r2SCAN run on PdAlCr4S8 in I-4m2 finished: pressure coefficient of the band gap dE_g/dP = -0.9 meV/GPa, calculated ∂Eg/∂(ln V) = 0.08 eV, calculated rate of change of the minimum vertical gap with the natural logarithm of volume = 0.08 eV, log-log slope of magnetic moment versus volume = 0.55, B = 95.9 GPa
r2SCAN run on Sc4Pd2PtAg in R-3m finished: average Bader charge of Sc = 1.61 e, average Bader charge of Pd = -1.55 e, average Bader charge of Pt = -2.10 e, average Bader charge of Ag = -1.24 e